Simulation summary

formula	case	method	remark	solute binding energy at the most stable site relative to a substitutional site in bulk NiAl, negative if bound [eV]
Cl substituting for Al at the Σ9 (221)[1-10] symmetric tilt grain boundary in CsCl-type NiAl	one solute atom per 0.74 nm²	RPBE	not checked against measurements	-1.50